First-principles data

Calculations on the band of the N-H stretch of hydrogen-bonded NH bonded to two Si (2 modes per cell) at the reacting site before the step O-H* + HfCl4 → O-HfCl3* + HCl on β-phase Si₃N₄ (0001) surface with areal densities of 6.0 OH/nm² and 6.0 NH/nm² (1.5 nm² supercell) with HSE06-D3(BJ) (remark: not checked against measurements) yield a per-cell infrared absorption intensity for light polarized normal to the surface of 22 km/mol.